First-principles data

Formula & Space group & System & Method & Ionization energy [eV] \\
\hline
HfGeO$_4$(1 0 0) surface & P$\bar{4}$2$_1$m & slab thickness = 11.6 Å & TASK & 7.76 \\
K$_2$CdGeO$_4$(1 0 0) surface & I$\bar{4}$ & slab thickness = 11.8 Å & DFT-PBEsol & 5.61 \\
barium bismuth oxide (BaBi$_2$O$_6$) & Fddd & (0 1 0) slab, slab thickness = 6.1 Å & r²SCAN+rVV10 & 6.42 \\
Pb$_3$S$_2$I$_2$ & - & film, in (110) orientation,, approximately 12 Å thick, indexed in the ordered unit cell, with Ge on the outermost Pb sites & DFT-PBEsol & 5.67 \\